Computed values

With r2SCAN+rVV10, we obtain for C22H36N4O8 (P-1) an electron density of states mass of 6.5 m_e, an effective density of conduction states at 300 K of 4.2e+20 per cm³, a distance to the next conduction band of 0.12 eV, a hole density of states mass of 16 m_e, an effective density of valence states at 300 K of 1.6e+21 per cm³ and a distance to the next valence band of 0.11 eV.

Calculations on CoSn(BO3)2 (R-3) with r2SCAN+U yield an electron density of states mass of 0.53 m_e, an effective density of conduction states at 300 K of 9.8e+18 per cm³, a distance to the next conduction band of its spin of 0.25 eV, a distance to the conduction bottom of the other spin of 0.07 eV, a hole mass of 7.2 m_e and a hole density of states mass of 10 m_e.